compound; symmetry; system; measured; functional; remark; highest zone-center phonon [cm⁻¹]
SnGeSi3; #160; -; -; DFT-PBEsol; without LO-TO splitting; 463
ZnBeS2; #26; -; -; PET-OMAD-S+D3(BJ) (machine-learned potential); without LO-TO splitting; 600
Ti2Ge5C7; #160; under biaxial strain of +2.4% in the (0001) plane, other dimensions fixed; -; DFT (r2SCAN); without LO-TO splitting; 749
GaCu2Ag; #123; -; -; MACE-MPA-0 (machine-learned potential); without LO-TO splitting; 192
ZnCd3Se4; #121; -; -; DFT-PBEsol; without LO-TO splitting; 206
AuTa; #67; -; -; MACE-MPA-0 (machine-learned potential); without LO-TO splitting; 138
Ge3Si; #51; -; -; DFT (r2SCAN); without LO-TO splitting; 405
gamma-GaSe; R3m; -; highest zone-centre phonon 307.4 cm⁻¹ (γ, single crystal, 298 K, A1 mode, Raman scattering); HSE06+D3; without LO-TO splitting; 312